DFT-PBEsol run on rhombohedral Rh2Co5Ni [R3m], (11-20) surface, film thickness 6.4 Å finished: calculated E_gap = 0.00 eV
hybrid DFT (HSE06) run on LaAlWO6 [P312], (11-20) surface, 5.1 Å film finished: calculated E_gap = 4.50 eV